Computed values

The band of the scissor of SiH2 bonded to Cl and Si (one mode per cell) at the reacting site after the step SiH2Cl2(g) → SiH2Cl* + Cl* (at the two atoms of one dimer (bare Si and bare Si)) on (2×1) Si(001) with H termination everywhere else (cell area 2.4 nm²) was studied in rev-vdW-DF2 (remark: the product may have lower forms), where its harmonic wavenumber equals 895 cm-1.